{"compound": "NH₄AgAl₂(NH₃)F₈", "space_group": "#1", "method": "r2SCAN", "net magnetization [μB per atom]": 0.00}
{"compound": "Tl₂CuVSe₄", "space_group": "#5", "method": "r²SCAN+rVV10", "net magnetization [μB per atom]": 0.00}
{"compound": "Sc₃HfN", "space_group": "#156", "method": "r2SCAN", "net magnetization [μB per atom]": 0.00}
{"compound": "SnP₂N₄", "space_group": "#35", "method": "r²SCAN+rVV10", "net magnetization [μB per atom]": 0.00}
{"compound": "LiTaO₂", "space_group": "#8", "method": "r²SCANh", "net magnetization [μB per atom]": 0.00}
{"compound": "Mg₂SnI₆", "space_group": "#160", "method": "r²SCAN+rVV10", "net magnetization [μB per atom]": 0.00}
{"compound": "half-Heusler ZrIrSb", "method": "r2SCAN", "net magnetization [μB per atom]": 0.00}
{"compound": "Ni₈Ir₁₅Au₄", "space_group": "#12", "method": "r2SCAN", "remark": "the magnetic order is undecided", "net magnetization [μB per atom]": 0.23}
{"compound": "Ba₄Sr₄Ca₄H₅F₁₉", "space_group": "#156", "method": "HSE06", "net magnetization [μB per atom]": 0.00}
{"compound": "Ac₄₉Ru", "space_group": "#166", "method": "PBEsol", "net magnetization [μB per atom]": 0.00}
{"compound": "rutile cobalt(II) fluoride", "method": "r²SCAN+U", "net magnetization [μB per atom]": 0.00}
{"compound": "ordered Hf₀.₈₇₅Zr₀.₁₂₅O₂", "space_group": "#1", "method": "r2SCAN", "net magnetization [μB per atom]": 0.00}